Calculated properties

Formula  Space group  System  Method  Remark  Result
Cs₂MnCdBr₆  P3̄m1, trigonal  superlattice period 1 + 1  LDA+U  -  calculated band gap E_g 2.70 eV
W₄RuRhAg₂  P4/mmm, tetragonal  superlattice period 1 + 1  HSE06  doubtful: it includes the strain energy of another functional's geometry  formation enthalpy 0.49 eV per atom
Mg3ZnSe2Te2  Pmm2  -  r2SCAN+D4  doubtful  reciprocal of the direction-averaged inverse hole effective mass 0.446 m_e
sodium tantalate  R3c, rhombohedral  -  G0W0+BSE  -  binding energy of the lowest zero-momentum exciton 0.500 eV; n at 589 nm including e–h interaction 2.353